DFT results

Pd3S8 [R-3] | RPBE (remark: on (10−11)) | areal double-layer capacitance C_dl from DFT-RPBE 13.0 μF/cm² | zero-charge potential calculated with the RPBE functional 0.58 V
PrTaO4 [P21/c] | r2SCAN meta-GGA | mass density 7.94 g/cm^3 | formation energy ΔE_cp relative to the most competing phases 14 meV/atom
Ba3Sb2O8 [R-3m] | HSE06 with spin-orbit coupling where it matters, at 300 K | n-type DOS effective mass m_d* at the HSE06 level 0.42 m_0
CoCu2Sr2O2S2 [I4/mmm] | r2SCAN+rVV10 | net spin moment 0.0 μB per atom
AlZr4Si(101) surface [I422] | RPBE (remark: on the first side of (101), next to Zr, at a higher saddle than the lowest, with the bond at 1.85 Å) | RPBE transition-state energy for N2 dissociation -1.902 eV
AlPdBa(100) surface [Pbcm] | RPA, on RPBE's structures | CO adsorption energy (RPA) -0.89 eV
Nb4Tl4O13 [Pmma], neutral vacant O site (Va_O), oxygen chemical potential at its upper limit | r2SCAN meta-GGA | defect formation enthalpy ΔH_f 1.4 eV
CdMg2Se3 [Cc] | DD-RSH-CAM with spin-orbit coupling | theoretical VBM–CBM gap 3.5 eV